Simulation summary

According to r²SCAN+rVV10, a slab model of the orthorhombic Pca21 Hf0.5Zr0.5O2 (101) surface (free-standing, 10 cation layers) (polar axis c, Hf and Zr in alternate planes, bare) (remark: not checked against measurements) has an E_rel of the parent crystal (reference: bulk monoclinic P21/c) of 38.7 meV per cation and a vacuum level of the positively polarized surface relative to the negatively polarized surface of -2.77 eV.
According to PBEsol on r²SCAN+rVV10 geometries, a slab model of the orthorhombic Pca21 ZrO2 (001) surface (free-standing, 2 cation layers) (polar axis c, with 1 × (OH⁻ added on the positive face and H⁺ added on the negative face) per 27 Å² cell) (remark: not checked against measurements) has an E_rel of the parent crystal (reference: bulk monoclinic P21/c) of 52.3 meV per cation.